First-principles data

Formula & System & Functional & Remark & Result \\
\hline
Sb2Te3 & recoiling Te atom, tetradymite structure, bonded to 3 Sb, 140-atom cell at 0 K, at r2SCAN+rVV10's lattice, kicked about 3° off [11-20], 42° from pointing at a bonded neighbour, on a line that passes 0.2 Å from the Te atom 4.3 Å ahead, one trajectory after a recoil of 8.29 eV & RPBE on r2SCAN geometries & not checked against measurements & trajectory's peak potential energy above that of the defect-free crystal 5.91 eV \\
Ru(101̄0) with its terrace covered by 4.4 F per nm² & etch step *RuO + *F → RuOF(g) (the Ru is an adatom, and takes F from the terrace), surface area of 0.92 nm² per cell & r2SCAN+rVV10 & not checked against measurements; its electronic state is in doubt; r2SCAN+rVV10's magnetism here may be an artefact; the saddle may be that of another motion & energy barrier 0.15 eV; reverse barrier from the adsorbed products 0.18 eV \\
clean RuAl(110) & surface Ru atom (bonded to H, 6 Al and 4 Ru, and to C and Ru of the adsorbate; 0.2 Å above the adsorbate-free surface's top heavy atom) beside intact adsorbed (2,4-dimethylpentadienyl)(ethylcyclopentadienyl)ruthenium, adsorbed at a surface density of 1.00 × 10¹⁴ per cm² & r2SCAN ΔSCF on r2SCAN+rVV10 geometries & its lab check passed, but had no case like this; partly dissociated, with a bond stretched by over 18%; its calibration, in a metal, may not carry over & Ru 3d5/2 binding energy (referenced to the Fermi level, calibrated to one measured line) 279.14 eV \\
CoCp(CO)2 adsorbed on aminated monoclinic HfO2(001), with 3.8 bridging NH2 and 3.8 bridging OH per nm² & non-dissociative adsorption, θ = 0.95 nm⁻² & r2SCAN+rVV10 & the surface is metastable, as it has a lower form; at best metastable, as a reacted form is lower in r2SCAN+rVV10 & shortest bond length between an O atom of the adsorbate and an Hf atom of the surface 2.75 Å; largest change in cobalt-carbon bond length on adsorption 0.047 Å; largest C-C bond length change upon adsorption -0.035 Å \\
Si₃₆O₇₅H₆ model of amorphous SiO₂ with a 1:6 OH-to-Si ratio & reaction Si-O + H2S → Si-SH + H-O of one molecule with one Si-O bond, one bond selected for low ETS, r = 1.63 Å, CN(attacked Si) = 4 O, CN(leaving O) = 2 Si, θ(Si–O–Si) = 136° & rev-vdW-DF2 on r2SCAN+rVV10 geometries & not checked against measurements; the glass is a bond-switching model & pre-reactive complex energy relative to the separated reactants (free molecule and empty glass) -0.33 eV \\
gaseous Fe(CO)3(SMe2) & name: tricarbonyl(dimethyl sulfide)iron & binary-encounter-Bethe (BEB) theory on G0W0 levels//ωB97X-D3(BJ) & not checked against measurements; a ground state's spin is unsure & total electron-impact ionization cross section at the peak 23.7 Å²; incident electron energy at maximum ionization cross section 86 eV \\
amorphous oxide with a metal composition of In:Ga:Zn = 3:2:1 & O atom (bonded to 1 In and 2 Ga; 2.92 Å from the defect) at interstitial H (charge -1; as H on metal; nearest metals Ga at 1.7 Å, In at 2.1 Å, In at 2.1 Å, In at 2.9 Å and Ga at 3.2 Å) & HSE06 on r2SCAN geometries & such values missed their lab check; a learned potential made the glass; usually not the lowest form at this charge & ¹⁷O quadrupolar coupling constant C_Q 4.34 MHz \\
a-GeSe₂ & reaction Ge-Se + H2S → Ge-SH + H-Se of one molecule with one Ge-Se bond, for one representative 2.39 Å Ge–Se bond, attacked Ge coordinated by 4 Se, leaving Se by 2 Ge, Ge–Se–Ge angle 80° & PBE0-D3(BJ) on r2SCAN+rVV10 geometries & barely checked against measurements; a learned potential made the glass; probably about 0.2 eV too low, to judge by coupled cluster on molecules & saddle-point energy (isolated molecule + pristine glass taken as zero) 1.17 eV; ΔE‡ relative to the molecule's lowest minimum beside the bond 0.97 eV \\